Compound; System; Functional; Remark; Result
H-covered 4H-SiC(11-20); neutral P atom on C's site, 1.07 nm² cell; RPBE//r2SCAN+rVV10; r2SCAN+rVV10 missed its lab check; "segregation energy from the fifth atomic layer to the top atomic layer, negative if favourable -1.06 eV; segregation energy from the fifth atomic layer to the second atomic layer (negative if favourable) -0.37 eV; E_seg,5→3 (negative if favorable) -0.03 eV; segregation energy from the fifth atomic layer to the fourth atomic layer (negative if favourable) -0.02 eV; segregation energy from the fifth atomic layer to the top atomic layer, with that site's H gone to the gas as ½ H2 (negative if favourable) -2.60 eV"
bare A face of GaAs(111) reconstructed with 2×2 periodicity; neutral Be atom on Ga's site, surface supercell of 1.66 nm²; rev-vdW-DF2//r2SCAN+rVV10; "r2SCAN+rVV10 missed its lab check; a carrier lies partly on the slab's underside"; "segregation energy from the fifth atomic layer to the top atomic layer (negative if favourable) 0.31 eV; seg. energy (5th → 3rd atomic plane, negative if the 3rd is preferred) 0.02 eV"
adsorbate-free GaN(11-20); neutral Sb atom on N's site, surface supercell of 1.14 nm²; RPBE//r2SCAN+rVV10; r2SCAN+rVV10 missed its lab check; "segregation energy from the fifth atomic layer to the top atomic layer (negative if favourable) -6.01 eV; segregation energy from the fifth atomic layer to the fourth atomic layer (negative if favourable) -0.12 eV"